According to DFT-LDA, Ag₂HgSiSe₃Te [Cm] (remark: without LO-TO splitting) has a top optical phonon of 398 cm⁻¹.
According to r2SCAN meta-GGA, ordered CaHg₀.₅Zn₀.₅Se₂ [R3m] (in the unit cell of Ca₂HgZnS₄) has a lowest optical phonon at the zone centre (negative if imaginary) of -45.05 cm⁻¹.
At the WC+SOC level, GaAl₂P₃ [P3m1] (at 0.5 GPa) shows a calculated smallest direct gap of 2.042 eV.
At the r2SCAN meta-GGA level, ZnGa₂SiAs₄ [I-42m] shows a volume of 22 Å³ per atom.
At the DSH level, BaAuO₂ [C2/m] shows a calculated smallest direct gap of 3.824 eV.
At the PET-MAD-S 1.6 (machine-learned potential) level, In2Ga2PAs3 [P3m1] (remark: without LO-TO splitting) shows a top optical phonon of 324 cm⁻¹.
According to r2SCAN meta-GGA, KNa₄CuO₂Se [P4/mmm] (+3% strain along [001], no Poisson relaxation) has a mean distance to the nearest neighbour of 2.302 Å, a shortest distance from Cu to its first shell of neighbours of 1.796 Å and a longest distance from Cu to its first shell of neighbours of 1.796 Å.
According to AM05, VTi₂SiC₄ [P3m1] (in the unit cell of TaTi₂SiC₄) has a density of states within about 0.2 eV of the Fermi level of 0.374 states/eV per atom.
According to vdW-DF3-opt2, ordered Zr₀.₅Ti₀.₅AgCuIn [P-4m2] (in the unit cell of ZrTiPd₂Cu₂In₂) has a density of states within about 0.2 eV of the Fermi level of 0.451 states/eV per atom.
According to PET-OMat-S (machine-learned potential), HfZr5Rh4Cu2 [I4mm] (+4.5% biaxial strain in the (110) plane, other dimensions held) has a lowest optical phonon at the zone centre (negative if imaginary) of -49.74 cm⁻¹.
According to r2SCAN meta-GGA, Al₄N₂AsSb [Pmm2] has a density of states within about 0.2 eV of the Fermi level of 0.191 states/eV per atom.
At the DFT (PBEsol) level, RbAgMgCl4 [I4mm] shows a lowest optical phonon at the zone centre (negative if imaginary) of -78.05 cm⁻¹, a mean electronic relative permittivity of 3.144, a long-wavelength refractive index (mean over directions) of 1.773 and a birefringence (extraordinary less ordinary index) of 0.009.
According to DFT (PBEsol), Ti2Pt2SnSi [P-4m2] has a volume of 18 Å³ per atom.
At the r2SCAN meta-GGA level, Li₂CaMg₃Au₆ [Cmmm] shows an energy of formation of -0.6 eV per atom.
At the HSE06 hybrid DFT level, Ti₆Al₃CN₂ [Cm] shows an energy of formation of -1.1 eV per atom.
According to DFT (PBEsol), Cu2PS4 [I-42m] has a lowest optical phonon at the zone centre (negative if imaginary) of 96.98 cm⁻¹.